First-principles data

compound  space group  theory  effective mass of electrons [m₀]
BiNiCrO5  P-1  r2SCAN+U  2.80
C18H28FeN14O2Se2  P-1  r2SCAN+rVV10  8.90
W6PCl17  C2  r2SCAN+U+rVV10  42.00
BaCoF4  I4/mcm  r2SCAN+U  5.20
GaTiSnCl6  C2  r2SCAN+U+rVV10  12.00
Tl4PuO5  I4/m  r2SCAN meta-GGA  5.80
Ag2InSbS4  Pmn21  r2SCAN+rVV10  0.43
CsAlP2Se7  C2  r2SCAN+rVV10  0.63
C4O2SCl4  C2/c  r2SCAN+rVV10  5.40
Li2Cu2PaTe4  C2/m  r2SCAN+rVV10  5.60
Mn2InO5  Pbam  r2SCAN+U  1.90
CsLa2AgSe4  Cmcm  r2SCAN+rVV10  0.86
AlNb4Te8  R3m  r2SCAN+rVV10  1.20
K3V2Cl7  I4/mmm  r2SCAN+U+rVV10  1.40
Ra2CdMoO6  Fm-3m  r2SCAN meta-GGA  1.90
RbLiMg2Cl6  C2/c  r2SCAN+rVV10  0.49
Ra2CaPoO6  Fm-3m  r2SCAN meta-GGA  0.48
BaInF6  P2/c  r2SCAN meta-GGA  19.00
Na4Rh3IrS8  R-3m  r2SCAN meta-GGA  0.47
MgGaRhO4  Imma  r2SCAN meta-GGA  0.56
CsKSiSeS2  C2/m  r2SCAN+rVV10  1.10
Cs2LiBiCl6  Fm-3m  r2SCAN+rVV10  0.77
disodium tetratellurite  P-1  r2SCAN meta-GGA  1.40
FrLiMgTe2  I-4m2  r2SCAN+rVV10  0.39